{"compound": "solid C8H18Ge2 (SMILES [CH3][Ge]([CH3])([CH3])[C]#[C][Ge]([CH3])([CH3])[CH3])", "system": "molecular crystal, space group P21/c, Z = 2 in the primitive cell, hypothetical structure based on the Si analogue", "method": "PBE0-D4//rev-vdW-DF2", "remark": "the same calculation in rev-vdW-DF2 missed its lab check on differences between like compounds; melting and decomposition are ignored; a very soft mode may overstate the entropy and pressure", "log10(p_vap/Pa) at -50 °C": -1.3}
{"compound": "solid Al2(C12H18N2O2)(Me)4 (C12H18N2O2 has SMILES CC([O-])=CC(C)=NCCN=C(C)C=C(C)[O-])", "system": "molecular crystal, space group P-1, 1 formula unit per primitive cell", "method": "r2SCAN-D4//rev-vdW-DF2", "remark": "the same calculation in rev-vdW-DF2 missed its lab check on differences between like compounds; melting and decomposition are ignored; this method overstates metal-organics' vapor pressures, on average over tenfold; a very soft mode may overstate the entropy and pressure", "log10(p_vap/Pa) at 150 °C": 2.1, "log10(p_vap/Pa) at 200 °C": 4.0, "log10(p_vap/Pa) at 250 °C": 5.5}
{"compound": "solid Zr(C8H13O3)4 (C8H13O3 has SMILES CC([O-])=CC(=O)OC(C)(C)C)", "system": "molecular crystal, space group I41/a, Z = 2 in the primitive cell", "method": "rev-vdW-DF2", "remark": "this method missed its lab check on differences between like compounds; melting and decomposition are ignored; this method overstates metal-organics' vapor pressures, on average over tenfold; a very soft mode may overstate the entropy and pressure; this functional's sublimation energies depend on the pseudopotentials", "log10(p_vap/Pa) at 200 °C": 0.2, "log10(p_vap/Pa) at 250 °C": 2.2}
{"compound": "solid C6H18AsCl2NSi2 (SMILES C[Si](C)(C)N([As](Cl)Cl)[Si](C)(C)C)", "system": "molecular crystal, space group P-1, Z = 2 in the primitive cell", "method": "rev-vdW-DF2", "remark": "this method missed its lab check on differences between like compounds; melting and decomposition are ignored; this functional's sublimation energies depend on the pseudopotentials", "log10(p_vap/Pa) at 25 °C": -0.8, "log10(p_vap/Pa) at 50 °C": 0.5, "log10(p_vap/Pa) at 100 °C": 2.5, "log10(p_vap/Pa) at 150 °C": 4.1, "T_sub at a vapor pressure of 1 Torr [K]": 362}